Computed values

Formula & Space group & Case & Functional & Remark & Isotropic ¹³C hyperfine coupling constant [MHz] & Axial component b of the carbon-13 hyperfine tensor (A∥ = a + 2b) [MHz] \\
\hline
4H-SiC & P63mc & S on C's site next to vanadium (V, which isn't a vacancy) on Si's site, 4H polytype, charge 0, spin 3/2, on the quasi-cubic site of C and the quasi-cubic site of Si, about Cs symmetry, nucleus: C with 3 Si at 1.81 to 1.83 Å and 1 V at 2.04 Å, 2.04 Å from the atom with the most spin, mean of 2 alike & r2SCAN on HSE06 geometries & in a test radical the isotropic part was over 25% off the all-electron value & -6.56 & -0.88 \\